## alpha-Al2O3 (R-3c), Ca on Al's site next to a vacancy of Al, charge -2
r²SCAN results
remark: such values missed their lab check, which had only other elements
defect-induced change in the 2p binding energy of one aluminum atom 0.9 Å from the center of the defect (initial-state model, relative to the perfect crystal): -0.99 eV
defect-induced change in the 2p binding energy of one aluminum atom 5.0 Å from the center of the defect (initial-state model, relative to the perfect crystal): 0.11 eV

## bare rutile SnO2(110), ordered monolayer of the alcohol C10H5F17O (R-OH → RO* + H*, R = 1H,1H,2H,2H-perfluorodecyl, H* on a surface anion)
BEEF-vdW on rev-vdW-DF2 geometries results
remark: this kind of calculation missed its lab check; sensitive to the slab's thickness
energetically most favorable coverage on a per-molecule basis (out of 1.86, 2.33 and 3.11): 1.86 molecules/nm²

## B4 ZnO, substitutional vanadium impurity at the Zn site, charge +1, spin 1, about C3v symmetry, nucleus: Zn with 4 O at 1.96 to 2.02 Å, 3.26 Å from the atom with the most spin, mean of 3 alike
DD-PBE0 on HSE06 geometries results
CQ(⁶⁷Zn): 9.57 MHz
N↑ − N↓ in the atom's Voronoi cell: 0.002 electrons

## rutile TiO2 (P42/mnm), substitutional Ru impurity at the Ti site (Ru(Ti)), charge -1, spin 1/2, about D2h symmetry, nucleus: Ti with 6 O at 1.94 to 2.01 Å, 3.57 Å from the atom with the most spin, mean of 4 alike
DD-PBE0 on HSE06 geometries results
remark: hardly checked against measurements for such a metal
⁴⁷Ti Fermi contact term a_iso: 0.74 MHz
⁴⁷Ti anisotropic hyperfine coupling b (A∥ = a + 2b): 0.20 MHz

## CH3CH2I* → CH2CH2I* + H* on Rh(111) already carrying 3.0 × 10¹⁴ CH2CHCH2/cm², surface cell area 1.01 nm²
r2SCAN+rVV10//rev-vdW-DF2 results
remark: the same calculation in rev-vdW-DF2 missed its lab check on clean surfaces' barriers; the layer rearranges into a higher form than its reference, and a lower one may exist; an adsorbed state may be short-lived; the slab's lower magnetic state isn't used
reverse reaction barrier with respect to separately adsorbed products: 0.77 eV

## the reaction Si(CH3)(N(C(CH3)(NCH(CH3)2))(CH(CH3)2))* → SiN(C(CH3)(NCH(CH3)2))(CH(CH3)2)* + CH3* on Co(0001)
RPBE//rev-vdW-DF2 results
remark: not checked against measurements
ΔE_rxn (species adsorbed separately): -0.07 eV

## clean Si-Co-Si trilayer-terminated CoSi2(111), Cl atom (in Cl3Ta; bonded to Ta) of reacted TaCl5 (split into Cl3Ta (on Co and Si), Cl (on Si) and Cl (on Co and Si)), areal coverage of 0.91 per square nanometer
r2SCAN ΔSCF on r2SCAN+rVV10 geometries results
remark: not checked against measurements; other products may be lower
ΔEB(Cl 2p3/2) + Φ(adsorbate-free surface), relative to the average over 5 Cl bonded to Ta in gaseous TaCl5: -2.69 eV
initial-state part of the Cl 2p3/2 shift (relative to Cl bonded to Ta in gaseous TaCl5, a mean over 5 such atoms, after adding the adsorbate-free surface's work function): -0.64 eV
final-state (screening) part of the Cl 2p3/2 shift (relative to Cl bonded to Ta in gaseous TaCl5, a mean over 5 such atoms, after adding the adsorbate-free surface's work function): -2.05 eV

## IrO2 (P42/mnm), substitutional Rh impurity at the O site (Rh(O)), chemical-potential range limited by precipitation of the pure elements or by vacancies forming spontaneously, without other compounds as competing phases
PBEsol on r2SCAN geometries results
remark: not checked against measurements
heat of solution of bulk rhodium at the Ir-rich limit: 5.19 eV
heat of solution of bulk rhodium at the O-rich limit: 6.52 eV